Computed values

At the PBEsol level, the (001) surface of La2GaTe in Cmcm (17.4 Å thick layer) shows a density of states within about 0.2 eV of the Fermi energy of 0.840 states/eV per atom.